Calculated properties

With r2SCAN+rVV10, we obtain for Bi$_{4}$PbTe$_{7}$ (space group #164) a phonon free energy at 50 K of 13 meV/atom, a phonon free energy at 100 K of 3 meV/atom, a phonon free energy at 200 K of -32 meV/atom, a phonon free energy at 298 K of -79 meV/atom, a phonon free energy at 600 K of -268 meV/atom and a phonon free energy at 1000 K of -579 meV/atom.
Calculations on AgBa$_{2}$FO$_{2}$ (space group #166) with DFT-r2SCAN yield a phonon free energy at 50 K of 35 meV/atom, a phonon free energy at 100 K of 29 meV/atom, a phonon free energy at 200 K of 7 meV/atom, a phonon free energy at 298 K of -25 meV/atom, a phonon free energy at 600 K of -166 meV/atom and a phonon free energy at 1000 K of -411 meV/atom.